Simulation summary

an isolated pair of neutral N and O atoms, lowest electronic state found, positive if the O end is positive
functional: scalar-relativistic r2SCAN
dipole moment with the atoms 0.6 Å apart: -1.88 D
dipole moment with the atoms 0.7 Å apart: -1.93 D
dipole moment with the atoms 0.8 Å apart: 2.31 D
dipole moment with the atoms 0.9 Å apart: 1.02 D
dipole moment with the atoms 1 Å apart: 0.60 D

gaseous RuO3(CH3O)(OH)
functional: ωB97X-D3(BJ)
remark: a species has a lower, rearranged form
μ: 1.81 D

gaseous ZrI3
functional: PBE0-D3(BJ)
molecular dipole moment: 0.01 D
HOMO energy (E_HOMO): -6.23 eV
calculated HOMO–LUMO energy gap: 3.33 eV
E_ZPE: 4.8 kJ/mol
standard molar entropy at 298 K: 391 J/(mol K)

gaseous ZrCpCl3
functional: PBE0-D3(BJ)
molecular dipole moment: 4.11 D
HOMO energy (E_HOMO): -7.99 eV
calculated HOMO–LUMO energy gap: 5.93 eV
E_ZPE: 232.5 kJ/mol
standard molar entropy at 298 K: 442 J/(mol K)

gaseous InMe2(CH2Ph)
functional: PBE0-D3(BJ)
molecular dipole moment: 1.06 D
E(HOMO): -5.97 eV
calculated HOMO-LUMO energy gap: 4.95 eV
vibrational zero-point energy: 494.4 kJ/mol
standard molar entropy at 298 K: 476 J/(mol K)
ω of the strongest IR band (harmonic): 732 cm^-1

gaseous HfCl4(NMe3)
functional: PBE0-D3(BJ)
molecular dipole moment: 5.98 D
E(HOMO): -8.66 eV
calculated HOMO-LUMO energy gap: 7.02 eV
vibrational zero-point energy: 338.3 kJ/mol
standard molar entropy at 298 K: 485 J/(mol K)
ω of the strongest IR band (harmonic): 366 cm^-1

gaseous InMe2
functional: PBE0-D3(BJ)
molecular dipole moment: 0.25 D
E(HOMO): -4.88 eV
calculated HOMO-LUMO energy gap: 2.68 eV
vibrational zero-point energy: 181.3 kJ/mol
standard molar entropy at 298 K: 340 J/(mol K)
ω of the strongest IR band (harmonic): 467 cm^-1

gaseous Hf(OC6H5)(CH3O)2Cp
functional: ωB97X-D3(BJ)
μ: 2.52 D

gaseous SiH2(iPr), name: dihydrido(isopropyl)silicon
functional: ωB97M-V without VV10//ωB97X-D3(BJ)
dipole moment μ: 0.97 D

gaseous CuCp(OH2), name: aqua(cyclopentadienyl)copper
functional: ωB97M-V without VV10//ωB97X-D3(BJ)
dipole moment μ: 5.69 D

gaseous Hf(iBu)4
functional: PBE0-D3(BJ)
molecular dipole moment: 0.28 D
E(HOMO): -6.73 eV
calculated HOMO-LUMO energy gap: 6.26 eV
vibrational zero-point energy: 1256.8 kJ/mol
standard molar entropy at 298 K: 729 J/(mol K)
ω of the strongest IR band (harmonic): 3112 cm^-1

gaseous YCl3(NHMe2)
functional: PBE0-D3(BJ)
molecular dipole moment: 5.37 D
E(HOMO): -8.54 eV
calculated HOMO-LUMO energy gap: 7.61 eV
vibrational zero-point energy: 258.6 kJ/mol
standard molar entropy at 298 K: 456 J/(mol K)
ω of the strongest IR band (harmonic): 361 cm^-1